Calculated properties

Crystal & Functional & Decadic logarithm of the forward rate coefficient in s⁻¹ at 200 °C & Decadic logarithm of the forward rate coefficient in s⁻¹ at 300 °C & Decadic logarithm of the forward rate coefficient in s⁻¹ at 400 °C & lg(k$_{rev}$/s⁻¹) at 300 °C, site-normalised, unit coverages & Common logarithm of the reaction probability per molecule striking the surface from the gas at 300 °C \\
\hline
C$_6$H$_6$* → cyclo[CCHCHCHCHCH]* + H* on the Rh(111) surface & harmonic transition-state theory on RPBE//rev-vdW-DF2 & 2.2 & 4.2 & 5.6 & 8.9 & -8.1 \\